First-principles data

Ta2CuB2 (space group C2/m)
functional: r2SCAN
volume: 11.3 Å^3/atom

AgHg4SbSe3 (space group P-43m)
functional: r²SCAN+rVV10
ΔHf: -0.03 eV atom⁻¹

MgZnMo2N4 (space group R3m)
functional: r2SCAN
volumetric mass density: 6.95 g/cm^3
energy above the lowest-energy combination of other phases: 25 meV per atom
cohesive energy (E_coh): 4.93 eV atom⁻¹

Sr2LaSi (space group P2_1/c)
functional: r2SCAN
ΔHf: -0.40 eV atom⁻¹

TiCu2Au (space group Pmmn)
functional: r2SCAN
remark: the magnetic order is undecided
net magnetization: 0.00 μ_B/atom

NaBaTaVO6 (space group P4/nmm)
functional: r2SCAN
volume: 12.2 Å^3/atom

W3Se5S5 (space group P1)
functional: HSE06
calculated minimum direct band gap: 1.78 eV

Hf6FeTe2 (space group P-62m)
functional: r2SCAN
shear modulus: 69 GPa
Young's modulus of elasticity: 176 GPa

Sn(OH)Br (space group P2_1/c)
functional: r²SCAN+rVV10
net magnetization: 0.00 μ_B/atom

BiSc2Se5 (space group C2/m)
functional: r²SCAN+rVV10
volumetric mass density: 5.49 g/cm^3
energy above the lowest-energy combination of other phases: 57 meV per atom
cohesive energy (E_coh): 4.38 eV atom⁻¹

FeRu2Pd (space group P-6m2)
functional: r2SCAN
stabilisation of the most favourable collinear or non-collinear magnetic structure with respect to FM: 135 meV per magnetic atom

Ti5VCrBi (space group Pmm2)
functional: r2SCAN
volumetric mass density: 6.61 g/cm^3
energy above the lowest-energy combination of other phases: 88 meV per atom
cohesive energy (E_coh): 4.25 eV atom⁻¹
electronic DOS g(EF): 0.81 per eV per atom